compound, space group, theory, remark, net magnetization [μB per atom]
Sr7Ag24BeF48 (strontium silver beryllium fluoride), "Cm, no. 8", r²SCAN, the magnetic order is undecided, 0.10